Compound  Case  Theory  Remark  Result
(101) surface of α-cristobalite SiO2 with a single-silanol density of 4.9 nm⁻²  O atom (in C6H20HfLaN3O2; bonded to 2 H and La; donating an H bond to O) of the adsorbed product of the step La-O-H* + Hf(NMe2)4 → La-O-Hf(NMe2)3* + HNMe2 (earlier: LaCp3 binds at O-H and loses Cp as CpH, then H2O replaces the grafted group's Cp with OH, releasing CpH (twice)), coverage 0.61 per nm²  r2SCAN on r2SCAN+rVV10 geometries  the product may have lower forms  Q_Bader of O (ground state) -1.31 e
amorphous Al2O3 with 7.2 OH groups/nm²  O atom (bonded to C, and to Al of the surface; accepting an H bond from O) of intact adsorbed acetylacetone (enol), coverage 0.90 per nm²  r2SCAN on r2SCAN+rVV10 geometries  one small patch, and a learned potential made the glass; the surface is metastable, as it has a lower form  Q_Bader of O (ground state) -1.30 e; final-state Bader charge of O, including the core-hole charge -0.78 e; screening electrons gained by the adsorbate with the core hole (Bader count, which overstates charge transfer) 0.12
baddeleyite-type HfO2  ruthenium interstitial defect, charge 0  DFT-r2SCAN  -  O Bader charge (mean of 4 atoms, 2.1 Å from defect centre) -1.27 e; Hf Bader charge (mean of 2 atoms, 2.5 Å from defect centre) 2.51 e; atoms-in-molecules (AIM) charge of one oxygen atom 2.7 Å from the defect's center -1.34 e; atoms-in-molecules (AIM) charge of one hafnium atom 2.8 Å from the defect's center 2.60 e; atoms-in-molecules (AIM) charge of one oxygen atom 2.9 Å from the defect's center -1.35 e; atoms-in-molecules (AIM) charge of one hafnium atom 2.9 Å from the defect's center 2.62 e